Computed values

r2SCAN gives hexagonal Nd1 Pd1 Sn1 (P-62m, #189) an Im ε_inter at ħω = 3 eV of 19 and an Im ε_inter at ħω = 5 eV of 7.5.
r2SCAN gives trigonal La2 Lu1 S3 (P-3m1, #164) an Im ε_inter at ħω = 0.5 eV of 38, an Im ε_inter at ħω = 0.75 eV of 13, an Im ε_inter at ħω = 1 eV of 5.5, an Im ε_inter at ħω = 1.25 eV of 2.9, an Im ε_inter at ħω = 1.5 eV of 2.1 and an Im ε_inter at ħω = 2 eV of 2.3.
r2SCAN gives tetragonal In1 Nb1 Ni1 (I4mm, #107) an Im ε_inter at ħω = 0.5 eV of 41, an Im ε_inter at ħω = 0.75 eV of 23, an Im ε_inter at ħω = 1 eV of 23, an Im ε_inter at ħω = 1.25 eV of 27, an Im ε_inter at ħω = 1.5 eV of 21 and an Im ε_inter at ħω = 2 eV of 23.
r2SCAN predicts that KRh2SbP (I4mm) has an Im ε_inter at ħω = 0.5 eV of 6.9, an Im ε_inter at ħω = 0.75 eV of 9.1, an Im ε_inter at ħω = 1 eV of 8.4, an Im ε_inter at ħω = 1.25 eV of 8.4, an Im ε_inter at ħω = 1.5 eV of 6.8 and an Im ε_inter at ħω = 2 eV of 8.1.
r2SCAN predicts that orthorhombic Mn4 Nb3 W1 (Pmmm, #47) has an Im ε_inter at ħω = 3 eV of 29 and an Im ε_inter at ħω = 5 eV of 19.
r2SCAN gives tetragonal N5 Ta4 (I4/m, #87) an Im ε_inter at ħω = 3 eV of 6.8 and an Im ε_inter at ħω = 5 eV of 6.0.
r2SCAN predicts that Sc4Pt7Ga6 (Im-3m) has an Im ε_inter at ħω = 3 eV of 17 and an Im ε_inter at ħω = 5 eV of 10.
r2SCAN predicts that tetragonal Au2 La1 Pd5 (I4/mmm, #139) has an Im ε_inter at ħω = 3 eV of 13 and an Im ε_inter at ħω = 5 eV of 8.4.
r2SCAN gives Zr6IrPd5 (Immm) an Im ε_inter at ħω = 0.5 eV of 108, an Im ε_inter at ħω = 0.75 eV of 56, an Im ε_inter at ħω = 1 eV of 39, an Im ε_inter at ħω = 1.25 eV of 27, an Im ε_inter at ħω = 1.5 eV of 21 and an Im ε_inter at ħω = 2 eV of 11.
r2SCAN gives tetragonal Cu1 Rh2 Si1 (P4/mmm, #123) an Im ε_inter at ħω = 3 eV of 14 and an Im ε_inter at ħω = 5 eV of 5.5.
r2SCAN gives rhombohedral Ga1 N1 Zr2 (R3m, #160) an Im ε_inter at ħω = 3 eV of 14 and an Im ε_inter at ħω = 5 eV of 7.7.
r2SCAN gives hexagonal Mg1 Y1 Zn4 (P6/mmm, #191) an Im ε_inter at ħω = 0.5 eV of 43, an Im ε_inter at ħω = 0.75 eV of 50, an Im ε_inter at ħω = 1 eV of 52, an Im ε_inter at ħω = 1.25 eV of 27, an Im ε_inter at ħω = 1.5 eV of 12 and an Im ε_inter at ħω = 2 eV of 10.
r2SCAN predicts that hexagonal Cd1 Eu1 Pb1 (P63mc, #186) has an Im ε_inter at ħω = 0.5 eV of 19, an Im ε_inter at ħω = 0.75 eV of 17, an Im ε_inter at ħω = 1 eV of 17, an Im ε_inter at ħω = 1.25 eV of 20, an Im ε_inter at ħω = 1.5 eV of 19 and an Im ε_inter at ħω = 2 eV of 39.
r2SCAN gives cubic Ag2 O7 Ru2 (Fd-3m, #227) an Im ε_inter at ħω = 0.5 eV of 28, an Im ε_inter at ħω = 0.75 eV of 25, an Im ε_inter at ħω = 1 eV of 25, an Im ε_inter at ħω = 1.25 eV of 28, an Im ε_inter at ħω = 1.5 eV of 18 and an Im ε_inter at ħω = 2 eV of 13.
r2SCAN predicts that cubic Co1 Hf1 Rh1 Sc1 (F-43m, #216) has an Im ε_inter at ħω = 0.5 eV of 53, an Im ε_inter at ħω = 0.75 eV of 23, an Im ε_inter at ħω = 1 eV of 19, an Im ε_inter at ħω = 1.25 eV of 16, an Im ε_inter at ħω = 1.5 eV of 14 and an Im ε_inter at ħω = 2 eV of 19.
r2SCAN predicts that tetragonal Ag1 Ba1 In1 Sn2 (I4mm, #107) has an Im ε_inter at ħω = 0.5 eV of 26, an Im ε_inter at ħω = 0.75 eV of 39, an Im ε_inter at ħω = 1 eV of 24, an Im ε_inter at ħω = 1.25 eV of 17, an Im ε_inter at ħω = 1.5 eV of 13 and an Im ε_inter at ħω = 2 eV of 16.
r2SCAN predicts that trigonal Ag4 Ga1 Zn7 (P-3m1, #164) has an Im ε_inter at ħω = 3 eV of 8.8 and an Im ε_inter at ħω = 5 eV of 2.4.
r2SCAN predicts that orthorhombic Au1 Ca6 Pd5 (Immm, #71) has an Im ε_inter at ħω = 3 eV of 4.9 and an Im ε_inter at ħω = 5 eV of 3.5.
r2SCAN predicts that Mg3Rh2Sn2 (R-3m) has an Im ε_inter at ħω = 0.5 eV of 20, an Im ε_inter at ħω = 0.75 eV of 18, an Im ε_inter at ħω = 1 eV of 17, an Im ε_inter at ħω = 1.25 eV of 15, an Im ε_inter at ħω = 1.5 eV of 11 and an Im ε_inter at ħω = 2 eV of 17.
r2SCAN predicts that monoclinic Ca1 Cu1 Ga1 Mg1 (C2/m, #12) has an Im ε_inter at ħω = 0.5 eV of 46, an Im ε_inter at ħω = 0.75 eV of 39, an Im ε_inter at ħω = 1 eV of 36, an Im ε_inter at ħω = 1.25 eV of 37, an Im ε_inter at ħω = 1.5 eV of 32 and an Im ε_inter at ħω = 2 eV of 16.
r2SCAN gives tetragonal Au3 Ca2 Ga4 Ir1 (P-4m2, #115) an Im ε_inter at ħω = 0.5 eV of 54, an Im ε_inter at ħω = 0.75 eV of 53, an Im ε_inter at ħω = 1 eV of 48, an Im ε_inter at ħω = 1.25 eV of 36, an Im ε_inter at ħω = 1.5 eV of 26 and an Im ε_inter at ħω = 2 eV of 16.
r2SCAN gives tetragonal Ca1 Mg2 Sr3 (P4/mmm, #123) an Im ε_inter at ħω = 0.5 eV of 51, an Im ε_inter at ħω = 0.75 eV of 40, an Im ε_inter at ħω = 1 eV of 17, an Im ε_inter at ħω = 1.25 eV of 12, an Im ε_inter at ħω = 1.5 eV of 7.4 and an Im ε_inter at ħω = 2 eV of 5.1.
r2SCAN gives orthorhombic Ba1 In4 Rh1 (Pmma, #51) an Im ε_inter at ħω = 3 eV of 12 and an Im ε_inter at ħω = 5 eV of 6.0.
r2SCAN+rVV10 gives orthorhombic Au1 O4 Te1 (Cmmm, #65) an Im ε_inter at ħω = 0.5 eV of 0.00, an Im ε_inter at ħω = 0.75 eV of 0.00, an Im ε_inter at ħω = 1 eV of 0.77, an Im ε_inter at ħω = 1.25 eV of 3.3, an Im ε_inter at ħω = 1.5 eV of 1.1 and an Im ε_inter at ħω = 2 eV of 5.1.